Computed values

- CaHfNa₂Te₄ [P2/m, No. 10], -2.4% biaxial (001) strain at constant perpendicular cell length: DFT-HSE06 mean nearest-neighbour distance 2.989 angstrom, distance from tellurium to the closest atom in its first coordination shell 2.879 angstrom, distance from tellurium to the furthest atom in its first coordination sphere 3.277 angstrom
- N [C2/c, No. 15], under uniaxial strain of +2% in the [001] direction, other dimensions fixed: rev-vdW-DF2 mean nearest-neighbour distance 1.108 angstrom, distance from nitrogen to the closest atom in its first coordination shell 1.108 angstrom, distance from nitrogen to the furthest atom in its first coordination sphere 1.108 angstrom
- S₄Se₆Sn₃Ti₂ [P3m1, No. 156], constrained to the Hf₂Sn₃S₄Se₆ lattice: r2SCAN+D3(BJ) mean nearest-neighbour distance 2.608 angstrom, Ti-site bond length averaged over the 6 nearest neighbours 2.548 angstrom
- AsNb₄P₃ [C2, No. 5], +1.5% biaxial (001) strain at constant perpendicular cell length: DFT-r2SCAN mean nearest-neighbour distance 2.563 angstrom, distance from phosphorus to the closest atom in its first coordination shell 2.551 angstrom, distance from phosphorus to the furthest atom in its first coordination sphere 2.616 angstrom
- CoSi₂Zr₂ [Immm, No. 71], constrained to the Zr₂PdSi₂ lattice: DFT-r2SCAN mean nearest-neighbour distance 2.531 angstrom, Co-site bond length averaged over the 4 nearest neighbours 2.351 angstrom
- Sn7Se5Te2 [R-3m], on the lattice of Pb7Se5Te2: DFT-r2SCAN mean nearest-neighbour distance 3.127 angstrom, Sn-site bond length averaged over the 6 nearest neighbours 3.140 angstrom
- LiSeTeY [P3m1, No. 156], constrained to the LiScSeTe lattice: DFT-r2SCAN mean nearest-neighbour distance 2.568 angstrom, Y-site bond length averaged over the 6 nearest neighbours 2.918 angstrom
- CuPtY₂ [Amm2, No. 38], constrained to the La₂PtCu lattice: DFT-PBEsol mean nearest-neighbour distance 2.865 angstrom, Y-site bond length averaged over the 7 nearest neighbours 3.069 angstrom
- half-Heusler ScAuSn [F-43m], -3% uniaxial strain along [001], other dimensions held: DFT-r2SCAN mean nearest-neighbour distance 2.774 angstrom, distance from gold to the closest atom in its first coordination shell 2.774 angstrom, distance from gold to the furthest atom in its first coordination sphere 2.774 angstrom
- CsH₂IS [Pmma, No. 51], constrained to the RbH₂SI lattice: DFT-r2SCAN mean nearest-neighbour distance 2.067 angstrom, Cs-site bond length averaged over the 10 nearest neighbours 3.774 angstrom
- TaNbPt [Fmmm], on the lattice of TaNbCo: DFT-r2SCAN mean nearest-neighbour distance 2.550 angstrom, Pt-site bond length averaged over the 10 nearest neighbours 2.600 angstrom
- MgRhSi [P6̄2m, No. 189], constrained to the MgRhGa lattice: DFT-PBEsol mean nearest-neighbour distance 2.564 angstrom, Si-site bond length averaged over the 12 nearest neighbours 2.826 angstrom
- AlLaPd [P6̄m2, No. 187], constrained to the LaPdGa lattice: DFT-r2SCAN mean nearest-neighbour distance 2.808 angstrom, Al-site bond length averaged over the 3 nearest neighbours 2.581 angstrom
- AuLaPtZn [R3m, No. 160], constrained to the MgLaPtAu lattice: DFT-r2SCAN mean nearest-neighbour distance 2.817 angstrom, Zn-site bond length averaged over the 6 nearest neighbours 2.742 angstrom
- Au₂GeMgO₄ [I4̄, No. 82], constrained to the MgAg₂GeO₄ lattice: DFT-r2SCAN mean nearest-neighbour distance 1.936 angstrom, Au-site bond length averaged over the 4 nearest neighbours 2.396 angstrom
- As₆In₇N [R3m, No. 160], constrained to the In₇NP₆ lattice: DFT-r2SCAN mean nearest-neighbour distance 2.470 angstrom, As-site bond length averaged over the 4 nearest neighbours 2.541 angstrom
- TaRu2Si [P4/mmm], on the lattice of WRu2Si: DFT-r2SCAN mean nearest-neighbour distance 2.543 angstrom, Ta-site bond length averaged over the 12 nearest neighbours 2.788 angstrom
- O₂Si [C222₁, No. 20], under uniaxial strain of +4.5% in the [001] direction, other dimensions fixed: DFT-r2SCAN (remark: doubtful: the cell's symmetry or starting geometry may have kept it from a lower structure) mean nearest-neighbour distance 1.610 angstrom, distance from oxygen to the closest atom in its first coordination shell 1.608 angstrom, distance from oxygen to the furthest atom in its first coordination sphere 1.614 angstrom
- pyrite-type N₂Si, +2.4% biaxial (001) strain at constant perpendicular cell length: DFT-r2SCAN mean nearest-neighbour distance 1.623 angstrom, distance from nitrogen to the closest atom in its first coordination shell 1.487 angstrom, distance from nitrogen to the furthest atom in its first coordination sphere 1.487 angstrom
- Se₂Te [R3̄m, No. 166], +3% biaxial (0001) strain at constant perpendicular cell length: r2SCAN+D3(BJ) mean nearest-neighbour distance 2.842 angstrom, distance from tellurium to the closest atom in its first coordination shell 2.842 angstrom, distance from tellurium to the furthest atom in its first coordination sphere 2.842 angstrom
- BeO [P42/mnm], +1% uniaxial strain along [001], other dimensions held: DFT-r2SCAN mean nearest-neighbour distance 1.623 angstrom, distance from beryllium to the closest atom in its first coordination shell 1.623 angstrom, distance from beryllium to the furthest atom in its first coordination sphere 1.677 angstrom
- Co₄HfRh [F4̄3m, No. 216], constrained to the NbRhCo₄ lattice: DFT-r2SCAN mean nearest-neighbour distance 2.495 angstrom, Hf-site bond length averaged over the 16 nearest neighbours 2.797 angstrom
- GaNbO₄ [I4̄, No. 82], under uniaxial strain of +2% in the [110] direction, other dimensions fixed: DFT-PBEsol mean nearest-neighbour distance 1.837 angstrom, distance from oxygen to the closest atom in its first coordination shell 1.836 angstrom, distance from oxygen to the furthest atom in its first coordination sphere 1.840 angstrom
- SrCdSi [I-4m2], on the lattice of SrAgSi: DFT-r2SCAN mean nearest-neighbour distance 2.756 angstrom, Cd-site bond length averaged over the 3 nearest neighbours 2.614 angstrom
- Nb₃Pt₂V₃ [R32, No. 155], constrained to the Ta₃Nb₃Pt₂ lattice: DFT-r2SCAN mean nearest-neighbour distance 2.651 angstrom, V-site bond length averaged over the 14 nearest neighbours 2.994 angstrom
- Fe₂Si [P3̄m1, No. 164], shear strain of +2.25% between the [0001] and [112̄0] directions: DFT-PBEsol mean nearest-neighbour distance 2.349 angstrom, distance from silicon to the closest atom in its first coordination shell 2.332 angstrom, distance from silicon to the furthest atom in its first coordination sphere 2.419 angstrom
- HfZrO4 [Cmmm], +1.5% biaxial strain in the (100) plane, other dimensions held: DFT-r2SCAN mean nearest-neighbour distance 2.100 angstrom, distance from hafnium to the closest atom in its first coordination shell 2.084 angstrom, distance from hafnium to the furthest atom in its first coordination sphere 2.115 angstrom
- Ag₃Y₂Zr [P3̄m1, No. 164], constrained to the Y₂ZrRh₃ lattice: DFT-r2SCAN mean nearest-neighbour distance 2.894 angstrom, average first-shell bond length around the Ag site 3.066 angstrom
- CdHg₄SeTe₄ [R3m, No. 160], shear strain of +1.2% between the [112̄0] and [0001] directions: DFT-r2SCAN mean nearest-neighbour distance 2.791 angstrom, distance from tellurium to the closest atom in its first coordination shell 2.824 angstrom, distance from tellurium to the furthest atom in its first coordination sphere 2.853 angstrom
- CdMgSTe [P3m1, No. 156], under uniaxial strain of +1% in the [0001] direction, other dimensions fixed: DFT-HSE06 mean nearest-neighbour distance 2.569 angstrom, distance from sulfur to the closest atom in its first coordination shell 2.449 angstrom, distance from sulfur to the furthest atom in its first coordination sphere 2.630 angstrom
- CuHg2GaSe4 [I-4], +0.75% shear strain between [110] and [001]: DFT-r2SCAN mean nearest-neighbour distance 2.478 angstrom, distance from gallium to the closest atom in its first coordination shell 2.432 angstrom, distance from gallium to the furthest atom in its first coordination sphere 2.436 angstrom
- B5N4As [I-4], on the lattice of B5N4P: DFT-r2SCAN mean nearest-neighbour distance 1.613 angstrom, As-site bond length averaged over the 4 nearest neighbours 1.887 angstrom